| Compound | Symmetry | System | Method | Density of states within about 0.2 eV of the Fermi level [states/eV per atom] |
|---|---|---|---|---|
| Mg-Sr-Cu compound MgSrCu$_{2}$ | P6$_{3}$/mmc, #194 | - | hybrid DFT (HSE06) | 0.377 |
| WSTe | P$\bar{3}$m1, #164 | with the lattice vectors of HfSTe | SOGGA | 0.524 |
| Cu$_{3}$SbS$_{4}$ | P$\bar{4}$3m, #215 | under uniaxial strain of +2.4% in the [111] direction | DFT (LDA) | 0.296 |
| HgPbSn$_{2}$Te$_{4}$ (mercury lead tin telluride) | P2/m, #10 | - | DFT (LDA) | 0.314 |